Relaxed structures from a DFT study of Rh(CH3)(PF3)2 adsorbed on Rh(100)

They can include metastable forms and reference structures, such as a clean host or a free molecule. Learned potentials proposed many of the starting structures, and made any amorphous part.

A slab (CF6H3P2Rh126), relaxed in rev-vdW-DF2 with the first 75 atoms held:
138
Lattice="13.4753 0 0 0 13.4753 0 0 0 25" pbc="T T F"
Rh 0 0 6
Rh 2.695 0 6
Rh 5.39 0 6
Rh 8.085 0 6
Rh 10.78 0 6
Rh 0 2.695 6
Rh 2.695 2.695 6
Rh 5.39 2.695 6
Rh 8.085 2.695 6
Rh 10.78 2.695 6
Rh 0 5.39 6
Rh 2.695 5.39 6
Rh 5.39 5.39 6
Rh 8.085 5.39 6
Rh 10.78 5.39 6
Rh 0 8.085 6
Rh 2.695 8.085 6
Rh 5.39 8.085 6
Rh 8.085 8.085 6
Rh 10.78 8.085 6
Rh 0 10.78 6
Rh 2.695 10.78 6
Rh 5.39 10.78 6
Rh 8.085 10.78 6
Rh 10.78 10.78 6
Rh 1.348 1.348 7.906
Rh 4.043 1.348 7.906
Rh 6.738 1.348 7.906
Rh 9.433 1.348 7.906
Rh 12.128 1.348 7.906
Rh 1.348 4.043 7.906
Rh 4.043 4.043 7.906
Rh 6.738 4.043 7.906
Rh 9.433 4.043 7.906
Rh 12.128 4.043 7.906
Rh 1.348 6.738 7.906
Rh 4.043 6.738 7.906
Rh 6.738 6.738 7.906
Rh 9.433 6.738 7.906
Rh 12.128 6.738 7.906
Rh 1.348 9.433 7.906
Rh 4.043 9.433 7.906
Rh 6.738 9.433 7.906
Rh 9.433 9.433 7.906
Rh 12.128 9.433 7.906
Rh 1.348 12.128 7.906
Rh 4.043 12.128 7.906
Rh 6.738 12.128 7.906
Rh 9.433 12.128 7.906
Rh 12.128 12.128 7.906
Rh 0 0 9.811
Rh 2.695 0 9.811
Rh 5.39 0 9.811
Rh 8.085 0 9.811
Rh 10.78 0 9.811
Rh 0 2.695 9.811
Rh 2.695 2.695 9.811
Rh 5.39 2.695 9.811
Rh 8.085 2.695 9.811
Rh 10.78 2.695 9.811
Rh 0 5.39 9.811
Rh 2.695 5.39 9.811
Rh 5.39 5.39 9.811
Rh 8.085 5.39 9.811
Rh 10.78 5.39 9.811
Rh 0 8.085 9.811
Rh 2.695 8.085 9.811
Rh 5.39 8.085 9.811
Rh 8.085 8.085 9.811
Rh 10.78 8.085 9.811
Rh 0 10.78 9.811
Rh 2.695 10.78 9.811
Rh 5.39 10.78 9.811
Rh 8.085 10.78 9.811
Rh 10.78 10.78 9.811
Rh 1.351 1.336 11.748
Rh 6.737 1.347 11.726
Rh 4.045 1.351 11.723
Rh 9.429 1.35 11.727
Rh 12.123 1.355 11.724
Rh 1.346 4.042 11.73
Rh 4.043 4.043 11.724
Rh 6.738 4.042 11.728
Rh 9.431 4.047 11.727
Rh 12.127 4.049 11.729
Rh 1.352 6.742 11.73
Rh 4.043 6.737 11.727
Rh 6.741 6.736 11.725
Rh 9.434 6.738 11.728
Rh 12.129 6.743 11.726
Rh 4.039 9.436 11.742
Rh 6.74 9.432 11.727
Rh 9.437 9.431 11.722
Rh 12.138 9.44 11.728
Rh 4.034 12.128 11.746
Rh 6.733 12.122 11.73
Rh 9.432 12.133 11.725
Rh 12.132 12.131 11.739
Rh 1.359 9.447 11.752
Rh 1.349 12.127 11.757
Rh 10.767 0.006 13.546
Rh 5.4 8.066 13.548
Rh 8.106 10.782 13.549
Rh 5.387 0.017 13.552
Rh 8.079 0.002 13.556
Rh 13.429 0.067 13.638
Rh 2.708 2.692 13.553
Rh 5.39 2.697 13.554
Rh 8.082 2.694 13.555
Rh 10.768 2.703 13.552
Rh 13.47 2.725 13.553
Rh 0.002 5.404 13.557
Rh 2.695 5.38 13.558
Rh 5.388 5.385 13.554
Rh 8.085 5.391 13.556
Rh 10.784 5.394 13.555
Rh 2.705 8.06 13.558
Rh 8.089 8.088 13.554
Rh 10.78 8.086 13.557
Rh 13.471 8.082 13.554
Rh 13.441 10.746 13.572
Rh 5.448 10.791 13.561
Rh 10.774 10.773 13.55
Rh 2.687 13.466 13.597
Rh 2.783 10.715 13.745
Rh 1.231 12.04 15.427
H 0.299 1.62 15.649
C 0.056 0.532 15.719
P 3.283 10.946 15.947
F 4.861 10.435 15.963
H 12.547 0.399 16.183
H 0.854 0.208 16.477
F 0.001 9.237 16.694
P 0.02 10.812 16.747
F 11.933 11.063 16.788
F 3.682 12.14 16.942
F 2.872 9.822 16.997
F 0.282 10.965 18.298

A slab (CF6H3P2Rh126), relaxed in rev-vdW-DF2 with the first 75 atoms held:
138
Lattice="13.4753 0 0 0 13.4753 0 0 0 25" pbc="T T F"
Rh 0 0 6
Rh 2.695 0 6
Rh 5.39 0 6
Rh 8.085 0 6
Rh 10.78 0 6
Rh 0 2.695 6
Rh 2.695 2.695 6
Rh 5.39 2.695 6
Rh 8.085 2.695 6
Rh 10.78 2.695 6
Rh 0 5.39 6
Rh 2.695 5.39 6
Rh 5.39 5.39 6
Rh 8.085 5.39 6
Rh 10.78 5.39 6
Rh 0 8.085 6
Rh 2.695 8.085 6
Rh 5.39 8.085 6
Rh 8.085 8.085 6
Rh 10.78 8.085 6
Rh 0 10.78 6
Rh 2.695 10.78 6
Rh 5.39 10.78 6
Rh 8.085 10.78 6
Rh 10.78 10.78 6
Rh 1.348 1.348 7.906
Rh 4.043 1.348 7.906
Rh 6.738 1.348 7.906
Rh 9.433 1.348 7.906
Rh 12.128 1.348 7.906
Rh 1.348 4.043 7.906
Rh 4.043 4.043 7.906
Rh 6.738 4.043 7.906
Rh 9.433 4.043 7.906
Rh 12.128 4.043 7.906
Rh 1.348 6.738 7.906
Rh 4.043 6.738 7.906
Rh 6.738 6.738 7.906
Rh 9.433 6.738 7.906
Rh 12.128 6.738 7.906
Rh 1.348 9.433 7.906
Rh 4.043 9.433 7.906
Rh 6.738 9.433 7.906
Rh 9.433 9.433 7.906
Rh 12.128 9.433 7.906
Rh 1.348 12.128 7.906
Rh 4.043 12.128 7.906
Rh 6.738 12.128 7.906
Rh 9.433 12.128 7.906
Rh 12.128 12.128 7.906
Rh 0 0 9.811
Rh 2.695 0 9.811
Rh 5.39 0 9.811
Rh 8.085 0 9.811
Rh 10.78 0 9.811
Rh 0 2.695 9.811
Rh 2.695 2.695 9.811
Rh 5.39 2.695 9.811
Rh 8.085 2.695 9.811
Rh 10.78 2.695 9.811
Rh 0 5.39 9.811
Rh 2.695 5.39 9.811
Rh 5.39 5.39 9.811
Rh 8.085 5.39 9.811
Rh 10.78 5.39 9.811
Rh 0 8.085 9.811
Rh 2.695 8.085 9.811
Rh 5.39 8.085 9.811
Rh 8.085 8.085 9.811
Rh 10.78 8.085 9.811
Rh 0 10.78 9.811
Rh 2.695 10.78 9.811
Rh 5.39 10.78 9.811
Rh 8.085 10.78 9.811
Rh 10.78 10.78 9.811
Rh 1.349 1.348 11.73
Rh 4.053 1.349 11.746
Rh 12.127 1.348 11.731
Rh 9.424 1.351 11.745
Rh 1.349 4.043 11.728
Rh 4.043 4.038 11.73
Rh 6.738 4.031 11.737
Rh 12.135 4.045 11.726
Rh 9.447 4.055 11.71
Rh 1.348 6.737 11.729
Rh 4.043 6.734 11.727
Rh 6.739 6.734 11.729
Rh 9.433 6.739 11.727
Rh 12.13 6.739 11.73
Rh 1.347 9.43 11.726
Rh 4.043 9.43 11.726
Rh 6.737 9.432 11.731
Rh 9.434 9.43 11.727
Rh 12.13 9.431 11.726
Rh 1.348 12.127 11.725
Rh 4.047 12.129 11.731
Rh 9.43 12.128 11.734
Rh 12.127 12.129 11.729
Rh 6.743 1.339 11.755
Rh 6.737 12.138 11.757
Rh 10.785 2.713 13.549
Rh 8.098 5.39 13.549
Rh 8.092 10.767 13.548
Rh 0.001 0 13.556
Rh 10.796 -0.001 13.554
Rh -0.001 2.695 13.558
Rh 2.689 2.706 13.556
Rh 5.379 2.714 13.595
Rh 8.111 2.728 13.573
Rh 0.002 5.389 13.556
Rh 2.694 5.391 13.559
Rh 5.382 5.39 13.551
Rh 10.784 5.392 13.556
Rh 0.001 8.086 13.556
Rh 2.698 8.082 13.555
Rh 5.392 8.075 13.556
Rh 8.087 8.078 13.558
Rh 10.779 8.084 13.555
Rh -0.001 10.782 13.554
Rh 2.686 10.771 13.551
Rh 5.381 10.751 13.558
Rh 10.786 10.77 13.552
Rh 5.317 13.42 13.646
Rh 2.67 13.467 13.553
Rh 8.131 13.452 13.668
Rh 6.713 1.39 15.426
C 8.616 13.432 15.704
H 9.682 0.234 15.818
H 8.44 12.421 16.097
P 5.195 13.384 16.181
F 3.617 0.119 16.292
F 5.297 11.784 16.265
H 8.132 0.685 16.468
F 6.649 4.532 16.5
P 6.189 3.039 16.747
F 4.672 3.331 17.069
F 5.404 0.048 17.776
F 6.706 2.924 18.235

A slab (CF6H3P2Rh126), relaxed in rev-vdW-DF2 with the first 75 atoms held:
138
Lattice="13.4753 0 0 0 13.4753 0 0 0 25" pbc="T T F"
Rh 0 0 6
Rh 2.695 0 6
Rh 5.39 0 6
Rh 8.085 0 6
Rh 10.78 0 6
Rh 0 2.695 6
Rh 2.695 2.695 6
Rh 5.39 2.695 6
Rh 8.085 2.695 6
Rh 10.78 2.695 6
Rh 0 5.39 6
Rh 2.695 5.39 6
Rh 5.39 5.39 6
Rh 8.085 5.39 6
Rh 10.78 5.39 6
Rh 0 8.085 6
Rh 2.695 8.085 6
Rh 5.39 8.085 6
Rh 8.085 8.085 6
Rh 10.78 8.085 6
Rh 0 10.78 6
Rh 2.695 10.78 6
Rh 5.39 10.78 6
Rh 8.085 10.78 6
Rh 10.78 10.78 6
Rh 1.348 1.348 7.906
Rh 4.043 1.348 7.906
Rh 6.738 1.348 7.906
Rh 9.433 1.348 7.906
Rh 12.128 1.348 7.906
Rh 1.348 4.043 7.906
Rh 4.043 4.043 7.906
Rh 6.738 4.043 7.906
Rh 9.433 4.043 7.906
Rh 12.128 4.043 7.906
Rh 1.348 6.738 7.906
Rh 4.043 6.738 7.906
Rh 6.738 6.738 7.906
Rh 9.433 6.738 7.906
Rh 12.128 6.738 7.906
Rh 1.348 9.433 7.906
Rh 4.043 9.433 7.906
Rh 6.738 9.433 7.906
Rh 9.433 9.433 7.906
Rh 12.128 9.433 7.906
Rh 1.348 12.128 7.906
Rh 4.043 12.128 7.906
Rh 6.738 12.128 7.906
Rh 9.433 12.128 7.906
Rh 12.128 12.128 7.906
Rh 0 0 9.811
Rh 2.695 0 9.811
Rh 5.39 0 9.811
Rh 8.085 0 9.811
Rh 10.78 0 9.811
Rh 0 2.695 9.811
Rh 2.695 2.695 9.811
Rh 5.39 2.695 9.811
Rh 8.085 2.695 9.811
Rh 10.78 2.695 9.811
Rh 0 5.39 9.811
Rh 2.695 5.39 9.811
Rh 5.39 5.39 9.811
Rh 8.085 5.39 9.811
Rh 10.78 5.39 9.811
Rh 0 8.085 9.811
Rh 2.695 8.085 9.811
Rh 5.39 8.085 9.811
Rh 8.085 8.085 9.811
Rh 10.78 8.085 9.811
Rh 0 10.78 9.811
Rh 2.695 10.78 9.811
Rh 5.39 10.78 9.811
Rh 8.085 10.78 9.811
Rh 10.78 10.78 9.811
Rh 1.349 1.347 11.731
Rh 4.042 1.347 11.73
Rh 6.736 1.347 11.727
Rh 12.128 1.347 11.726
Rh 9.432 1.351 11.727
Rh 1.35 4.042 11.729
Rh 4.042 4.04 11.728
Rh 6.737 4.044 11.726
Rh 12.139 4.033 11.714
Rh 9.438 4.056 11.737
Rh 1.343 6.736 11.729
Rh 4.04 6.733 11.725
Rh 6.74 6.738 11.73
Rh 1.35 9.432 11.728
Rh 4.045 9.435 11.724
Rh 6.745 9.425 11.735
Rh 12.128 9.431 11.741
Rh 1.348 12.127 11.728
Rh 4.043 12.128 11.729
Rh 6.737 12.126 11.727
Rh 9.432 12.129 11.727
Rh 12.128 12.128 11.727
Rh 12.116 6.739 11.752
Rh 9.449 6.759 11.76
Rh 9.433 9.428 11.75
Rh 8.08 2.69 13.547
Rh 0.036 8.072 13.547
Rh 5.393 -0.001 13.556
Rh 8.086 0.002 13.556
Rh 10.781 0.014 13.555
Rh 13.472 0.004 13.555
Rh 2.696 2.696 13.557
Rh 5.389 2.692 13.557
Rh 10.786 2.701 13.554
Rh 13.473 2.696 13.555
Rh 2.692 5.391 13.558
Rh 5.383 5.382 13.551
Rh 8.052 5.364 13.572
Rh 10.78 5.388 13.59
Rh 13.469 5.375 13.556
Rh 2.706 8.083 13.554
Rh 5.38 8.088 13.551
Rh 8.048 8.091 13.593
Rh 0.013 10.795 13.551
Rh 2.701 10.777 13.555
Rh 5.39 10.781 13.558
Rh 8.076 10.791 13.557
Rh 10.78 10.815 13.55
Rh 2.695 13.474 13.556
Rh 10.83 8.131 13.776
Rh 9.296 6.625 15.443
P 11.266 8.726 15.805
H 9.364 4.016 15.966
F 12.561 9.59 16.164
C 9.071 4.882 16.578
F 6.351 6.85 16.732
P 7.799 7.485 16.732
F 7.367 9.003 16.707
F 10.265 9.589 16.681
F 11.567 7.594 16.892
H 8.093 4.695 17.037
H 9.83 5.081 17.356
F 8.073 7.379 18.286

A slab (CF6H3P2Rh126), relaxed in rev-vdW-DF2 with the first 75 atoms held:
138
Lattice="13.4753 0 0 0 13.4753 0 0 0 25" pbc="T T F"
Rh 0 0 6
Rh 2.695 0 6
Rh 5.39 0 6
Rh 8.085 0 6
Rh 10.78 0 6
Rh 0 2.695 6
Rh 2.695 2.695 6
Rh 5.39 2.695 6
Rh 8.085 2.695 6
Rh 10.78 2.695 6
Rh 0 5.39 6
Rh 2.695 5.39 6
Rh 5.39 5.39 6
Rh 8.085 5.39 6
Rh 10.78 5.39 6
Rh 0 8.085 6
Rh 2.695 8.085 6
Rh 5.39 8.085 6
Rh 8.085 8.085 6
Rh 10.78 8.085 6
Rh 0 10.78 6
Rh 2.695 10.78 6
Rh 5.39 10.78 6
Rh 8.085 10.78 6
Rh 10.78 10.78 6
Rh 1.348 1.348 7.906
Rh 4.043 1.348 7.906
Rh 6.738 1.348 7.906
Rh 9.433 1.348 7.906
Rh 12.128 1.348 7.906
Rh 1.348 4.043 7.906
Rh 4.043 4.043 7.906
Rh 6.738 4.043 7.906
Rh 9.433 4.043 7.906
Rh 12.128 4.043 7.906
Rh 1.348 6.738 7.906
Rh 4.043 6.738 7.906
Rh 6.738 6.738 7.906
Rh 9.433 6.738 7.906
Rh 12.128 6.738 7.906
Rh 1.348 9.433 7.906
Rh 4.043 9.433 7.906
Rh 6.738 9.433 7.906
Rh 9.433 9.433 7.906
Rh 12.128 9.433 7.906
Rh 1.348 12.128 7.906
Rh 4.043 12.128 7.906
Rh 6.738 12.128 7.906
Rh 9.433 12.128 7.906
Rh 12.128 12.128 7.906
Rh 0 0 9.811
Rh 2.695 0 9.811
Rh 5.39 0 9.811
Rh 8.085 0 9.811
Rh 10.78 0 9.811
Rh 0 2.695 9.811
Rh 2.695 2.695 9.811
Rh 5.39 2.695 9.811
Rh 8.085 2.695 9.811
Rh 10.78 2.695 9.811
Rh 0 5.39 9.811
Rh 2.695 5.39 9.811
Rh 5.39 5.39 9.811
Rh 8.085 5.39 9.811
Rh 10.78 5.39 9.811
Rh 0 8.085 9.811
Rh 2.695 8.085 9.811
Rh 5.39 8.085 9.811
Rh 8.085 8.085 9.811
Rh 10.78 8.085 9.811
Rh 0 10.78 9.811
Rh 2.695 10.78 9.811
Rh 5.39 10.78 9.811
Rh 8.085 10.78 9.811
Rh 10.78 10.78 9.811
Rh 1.344 1.348 11.727
Rh 4.04 1.348 11.726
Rh 6.738 1.343 11.731
Rh 9.434 1.337 11.747
Rh 12.123 1.347 11.73
Rh 1.347 4.042 11.729
Rh 4.04 4.043 11.726
Rh 6.737 4.043 11.725
Rh 9.433 4.041 11.73
Rh 12.128 4.041 11.727
Rh 1.349 6.736 11.73
Rh 4.041 6.735 11.726
Rh 6.738 6.739 11.729
Rh 9.433 6.739 11.731
Rh 12.13 6.731 11.726
Rh 1.349 9.432 11.727
Rh 4.04 9.432 11.727
Rh 6.737 9.435 11.734
Rh 9.436 9.441 11.745
Rh 12.14 9.418 11.71
Rh 1.344 12.127 11.729
Rh 4.042 12.129 11.731
Rh 12.116 12.128 11.737
Rh 6.748 12.128 11.757
Rh 9.424 12.122 11.754
Rh 10.798 8.08 13.549
Rh 0 10.767 13.549
Rh 5.376 10.773 13.548
Rh 0.001 0.008 13.551
Rh 5.361 0.009 13.557
Rh 10.8 0.011 13.595
Rh 8.03 0.074 13.647
Rh 0.001 2.696 13.559
Rh 2.692 2.692 13.556
Rh 5.381 2.703 13.551
Rh 8.077 2.721 13.553
Rh 10.792 2.701 13.555
Rh 2.695 5.389 13.556
Rh 5.392 5.391 13.555
Rh 8.085 5.389 13.555
Rh 10.78 5.391 13.558
Rh 13.474 5.388 13.556
Rh 0.002 8.082 13.555
Rh 2.694 8.086 13.556
Rh 5.38 8.079 13.552
Rh 8.084 8.07 13.553
Rh 2.688 10.779 13.558
Rh 10.813 10.754 13.572
Rh 2.685 13.474 13.556
Rh 8.062 10.735 13.667
Rh 9.475 12.151 15.426
C 8.038 10.252 15.704
H 8.319 9.189 15.823
H 7.025 10.427 16.094
P 8.008 0.209 16.18
F 6.408 0.123 16.273
F 8.233 1.785 16.284
H 8.76 10.744 16.47
F 12.615 12.164 16.499
P 11.131 12.653 16.747
F 11.451 0.69 17.062
F 8.153 0.006 17.776
F 11.007 12.143 18.237

A slab (CF6H3P2Rh126), relaxed in rev-vdW-DF2 with the first 75 atoms held:
138
Lattice="13.4753 0 0 0 13.4753 0 0 0 25" pbc="T T F"
Rh 0 0 6
Rh 2.695 0 6
Rh 5.39 0 6
Rh 8.085 0 6
Rh 10.78 0 6
Rh 0 2.695 6
Rh 2.695 2.695 6
Rh 5.39 2.695 6
Rh 8.085 2.695 6
Rh 10.78 2.695 6
Rh 0 5.39 6
Rh 2.695 5.39 6
Rh 5.39 5.39 6
Rh 8.085 5.39 6
Rh 10.78 5.39 6
Rh 0 8.085 6
Rh 2.695 8.085 6
Rh 5.39 8.085 6
Rh 8.085 8.085 6
Rh 10.78 8.085 6
Rh 0 10.78 6
Rh 2.695 10.78 6
Rh 5.39 10.78 6
Rh 8.085 10.78 6
Rh 10.78 10.78 6
Rh 1.348 1.348 7.906
Rh 4.043 1.348 7.906
Rh 6.738 1.348 7.906
Rh 9.433 1.348 7.906
Rh 12.128 1.348 7.906
Rh 1.348 4.043 7.906
Rh 4.043 4.043 7.906
Rh 6.738 4.043 7.906
Rh 9.433 4.043 7.906
Rh 12.128 4.043 7.906
Rh 1.348 6.738 7.906
Rh 4.043 6.738 7.906
Rh 6.738 6.738 7.906
Rh 9.433 6.738 7.906
Rh 12.128 6.738 7.906
Rh 1.348 9.433 7.906
Rh 4.043 9.433 7.906
Rh 6.738 9.433 7.906
Rh 9.433 9.433 7.906
Rh 12.128 9.433 7.906
Rh 1.348 12.128 7.906
Rh 4.043 12.128 7.906
Rh 6.738 12.128 7.906
Rh 9.433 12.128 7.906
Rh 12.128 12.128 7.906
Rh 0 0 9.811
Rh 2.695 0 9.811
Rh 5.39 0 9.811
Rh 8.085 0 9.811
Rh 10.78 0 9.811
Rh 0 2.695 9.811
Rh 2.695 2.695 9.811
Rh 5.39 2.695 9.811
Rh 8.085 2.695 9.811
Rh 10.78 2.695 9.811
Rh 0 5.39 9.811
Rh 2.695 5.39 9.811
Rh 5.39 5.39 9.811
Rh 8.085 5.39 9.811
Rh 10.78 5.39 9.811
Rh 0 8.085 9.811
Rh 2.695 8.085 9.811
Rh 5.39 8.085 9.811
Rh 8.085 8.085 9.811
Rh 10.78 8.085 9.811
Rh 0 10.78 9.811
Rh 2.695 10.78 9.811
Rh 5.39 10.78 9.811
Rh 8.085 10.78 9.811
Rh 10.78 10.78 9.811
Rh 1.346 1.346 11.725
Rh 4.044 1.346 11.723
Rh 6.739 1.348 11.728
Rh 9.431 1.348 11.729
Rh 12.126 1.347 11.726
Rh 1.344 4.041 11.727
Rh 4.041 4.039 11.725
Rh 6.736 4.043 11.727
Rh 9.43 4.04 11.726
Rh 12.125 4.039 11.725
Rh 4.036 6.741 11.745
Rh 6.738 6.738 11.724
Rh 9.433 6.737 11.724
Rh 12.13 6.739 11.73
Rh 4.035 9.439 11.749
Rh 6.737 9.438 11.725
Rh 9.432 9.434 11.726
Rh 12.137 9.43 11.741
Rh 1.353 12.121 11.727
Rh 4.043 12.128 11.725
Rh 6.738 12.129 11.726
Rh 9.429 12.131 11.725
Rh 12.127 12.128 11.722
Rh 1.346 6.745 11.758
Rh 1.361 9.404 11.776
Rh 13.469 0.005 13.547
Rh 2.688 5.349 13.549
Rh 5.408 5.371 13.549
Rh 10.775 5.382 13.55
Rh 5.427 8.091 13.547
Rh 10.761 8.08 13.548
Rh 10.772 10.792 13.545
Rh 2.704 0.002 13.55
Rh 5.391 0.001 13.556
Rh 10.778 0.002 13.556
Rh -0.001 2.688 13.556
Rh 2.693 2.683 13.553
Rh 5.386 2.688 13.554
Rh 8.084 2.696 13.555
Rh 10.782 2.694 13.555
Rh 8.09 5.394 13.553
Rh 13.462 5.374 13.55
Rh 8.087 8.085 13.553
Rh 2.704 10.803 13.608
Rh 5.393 10.799 13.556
Rh 8.085 10.779 13.556
Rh 13.437 10.834 13.568
Rh 8.084 13.474 13.556
Rh 13.425 8.044 13.682
Rh 2.759 8.028 13.769
Rh 1.233 9.596 15.385
P 3.519 7.514 15.737
C 13.056 8.012 15.748
H 11.974 8.192 15.885
F 4.531 6.327 16.093
H 13.33 7.011 16.113
H 0.029 8.746 16.533
F 4.234 8.611 16.631
P 2.021 11.122 16.7
F 1.416 12.584 16.656
F 2.433 7.075 16.817
F 3.548 11.524 16.769
F 1.824 10.867 18.252
